DFT results

LDA (CP2K, on a learned potential's structure) gives the C-decorated Σ3(111) boundary in Mo (interstitial position 1, 3× supercell) a RA product of 0.803 fΩ m². the mean of r²SCAN and BEEF-vdW predicts that oxygen chemisorbed on a one-atom-thick molybdenum overlayer on the (0001) face of ruthenium at +1.5 percent strain has an adsorption energy ΔE_O at θ = 1/4 ML of -4.39 eV and a surface–subsurface layer swap energy with adsorbed O of 0.46 eV/atom.